DFT results

Compound & Space group & System & Theory & Remark & WF [eV] \\
\hline
(110)-oriented AlIrRuZr surface & F$\bar{4}$3m & d$_{slab}$ = 6.6 Å & revTPSS & - & 4.32 \\
Fe4Co & Fmmm & (010) surface, 4.0 Å film & DFT (r2SCAN) & - & 4.82 \\
(100)-oriented RhTiSi surface & Pnma & d$_{slab}$ = 6.2 Å & hybrid DFT (HSE06) & - & 3.12 \\
Ag2Al & C2/c & (100) surface, 3.5 Å film & hybrid DFT (HSE06) & - & 4.28 \\
CuPd$_{2}$V & - & (110) thin film, around 8 Å in thickness & DFT (r2SCAN) & - & 4.61 \\
(100)-oriented RuYSi surface & P4/nmm & d$_{slab}$ = 10.4 Å & HISS & - & 3.68 \\
(10$\bar{1}$0)-oriented Al$_{3}$Ru$_{6}$NbTi$_{2}$ surface & P$\bar{3}$m1 & d$_{slab}$ = 7.4 Å & rev-vdW-DF2 & - & 4.36 \\
NbRhNi & Amm2 & (100) surface, 13.5 Å film & r2SCAN+rVV10 & - & 4.58 \\
(110)-oriented ordered MoGe$_{0.5}$Si$_{1.5}$ surface & P4mm & d$_{slab}$ = 6.8 Å & DFT-PBEsol & - & 4.33 \\
(110)-oriented AlZnPtRu surface & F$\bar{4}$3m & d$_{slab}$ = 12.7 Å & DFT-PBEsol & - & 4.91 \\
VRh8 & I4/mmm & (100) surface, 8.0 Å film & DFT (r2SCAN) & - & 4.39 \\
(110)-oriented ZnAgZr$_{4}$ surface & P4/mmm & d$_{slab}$ = 9.2 Å & DFT-PBEsol & - & 4.09 \\
(110)-oriented ZnZr$_{3}$N surface & Cmcm & d$_{slab}$ = 9.5 Å & r2SCAN+rVV10 & - & 3.34 \\
CoPtSe4 & - & neutral Se-on-Co antisite in a sheet, 36-atom cell & N12 & - & 5.04 \\
Mg3La3PdIn2 & P-62m & (10-10) surface, 19.8 Å film & r2SCAN+SOC & - & 2.97 \\
Sc2Hf2Co3 & R-3m & (10-11) surface, 11.2 Å film & DFT-PBEsol & - & 3.30 \\
(001)-oriented W$_{2}$Sc$_{2}$C$_{3}$ surface & C2/m & d$_{slab}$ = 10.3 Å & DFT-PBEsol & - & 4.37 \\
(11$\bar{2}$0)-oriented ordered Ba$_{0.5}$Sr$_{0.5}$F surface & R$\bar{3}$m & d$_{slab}$ = 6.6 Å & DFT-PBEsol & - & 2.12 \\
(11$\bar{2}$0)-oriented VTi$_{3}$C$_{2}$Sb$_{2}$ surface & P3m1 & d$_{slab}$ = 6.4 Å & r2SCAN+SOC & - & 4.07 \\
Ta2MoO6 & P42/mnm & (001) surface, 17.0 Å film & r2SCAN+rVV10 & - & 3.56 \\
WNb$_{3}$Se$_{8}$ & - & two-dimensional structure & HSE12 & - & 5.69 \\
(100)-oriented SnIn$_{4}$Te$_{5}$ surface & I4/mmm & d$_{slab}$ = 8.8 Å & hybrid DFT (HSE06) & - & 4.48 \\
(100)-oriented Sn$_{2}$Ti$_{2}$Sc$_{2}$O surface & I4/mmm & d$_{slab}$ = 6.2 Å & DFT (LDA) & - & 3.83 \\
(110)-oriented LaMg$_{4}$Ca$_{3}$ surface & P4/mmm & d$_{slab}$ = 8.3 Å & DFT-PBEsol & - & 3.18 \\
ScZnSn & Pnma & (100) surface, 13.3 Å film & DFT (r2SCAN) & - & 4.38 \\
(100)-oriented ZnCo$_{2}$Y$_{2}$ surface & Immm & d$_{slab}$ = 8.1 Å & HISS & - & 3.25 \\
(110)-oriented SnInAu surface & F$\bar{4}$3m & d$_{slab}$ = 4.7 Å & DFT (LDA) & - & 4.38 \\
Sc3Zr & - & (0001) film, about 8 Å thick, with Hf for the outermost Sc & MGGAC & - & 4.48 \\
(111)-oriented AuCu3-type Tl$_{3}$Yb surface & - & d$_{slab}$ = 5.4 Å & HSEsol & - & 3.61 \\
(11$\bar{2}$0)-oriented PdCo$_{6}$Fe surface & P3m1 & d$_{slab}$ = 5.0 Å & HSE12 & doubtful: the run may have ended in a false, metastable or unconverged electronic or spin state & 4.28 \\
(100)-oriented Ni$_{2}$HfSi$_{2}$ surface & P4/nmm & d$_{slab}$ = 5.5 Å & DFT (LDA) & - & 4.83 \\
zirconium monosulfide (ZrS) & - & (100) thin film, about 9 Å thick, with selenium in place of the outermost sulfur & DFT (r2SCAN) & - & 3.40 \\